Calculated properties

Task: estimate the rev-vdW-DF2 result for the reaction CCHCHCC* → CHCC* + CHC* on Cu(111).
Answer: C-C distance in the transition state (breaking bond) 2.19 Å, magnitude of the transition state's imaginary frequency (rigid slab) 335 cm-1, net Bader charge on the adsorbate in the transition state -1.35 e and zero-point correction to the forward barrier -0.12 eV